Compound  Space group  System  Method  Remark  Critical engineering strain ε$_{c}$ at peak tensile stress [%]
orthorhombic NiSi  Pnma, orthorhombic  isostructural with MnP, axes chosen so that b < a < c, pulled parallel to [011], only the axial stress nonzero  PBEsol  not checked against measurements; the functionals may not fail in the same way; not well converged with the k-mesh, so an early peak may not be real  8.2
MoSi2  I4/mmm  C11b structure, in tension along [100], other stresses relaxed  r2SCAN  not checked against measurements; in r2SCAN an instability sets in before the peak  16.4
La2O3  P-3m1  A-type structure, in tension along [0001], other stresses relaxed  r2SCAN  not checked against measurements  15
rhombohedral TaLiO$_{3}$  R3c, rhombohedral  LiNbO$_{3}$ prototype, [2$\bar{1}$$\bar{1}$0] tensile loading, all other stresses zero  RPBE  not checked against measurements  6.8
orthorhombic TiSi$_{2}$  Fddd, orthorhombic  structure type C54, axis convention c > a > b, tensile axis [100], other σ$_{ij}$ = 0  r2SCAN  not checked against measurements  11.2
cubic AlNi  Pm$\bar{3}$m, cubic  under uniaxial tension along [110], all other stress components relaxed  RPBE  not checked against measurements; in r2SCAN an instability sets in before the peak  20
cubic Rh  Fm$\bar{3}$m, cubic  under uniaxial tension along [210], all other stress components relaxed  RPBE  not checked against measurements  10
cubic GaAs  F$\bar{4}$3m, cubic  under uniaxial tension along [221], all other stress components relaxed  RPBE  not checked against measurements  15.8
tetragonal ZrO$_{2}$  P4$_{2}$/nmc, tetragonal  tetragonal structure, in tension along [001], other stresses relaxed  RPBE  not checked against measurements; in r2SCAN an instability sets in before the peak  15
cubic InSb  F$\bar{4}$3m, cubic  under uniaxial tension along [110], all other stress components relaxed  PBEsol  not checked against measurements  17.5
cubic Fe  Im$\bar{3}$m, cubic  under uniaxial tension along [100], all other stress components relaxed  RPBE  not checked against measurements; functionals differ widely for this metal  17.5
cubic C  Fd$\bar{3}$m, cubic  under uniaxial tension along [100], all other stress components relaxed  r2SCAN  not checked against measurements  37.5